formula	case	method	remark	shortest bond length In-O [Å]	longest bond length In-O [Å]	bond length In-N (to the adsorbate) [Å]
hydroxylated cubic bixbyite In2O3(111) (3.4 bridging OH/nm²)	surface In atom (bonded to 5 O, and to N of the adsorbate; 1.5 Å below the adsorbate-free surface's top heavy atom) beside the adsorbed product of the step O-H* + Ta(NMe2)5 → O-Ta(NMe2)4* + HNMe2, 0.56 nm⁻² coverage	r2SCAN+rVV10	the product may have lower forms	2.14	2.35	2.36